α-CsCl in No. 221, (001) in-plane biaxial strain of -1.5% / PBE / static dielectric constant ε<sub>0</sub> 9.3; vs experimental value: unstrained CsCl (Pm-3m): static permittivity 7.2 (infrared reflectivity oscillator fit)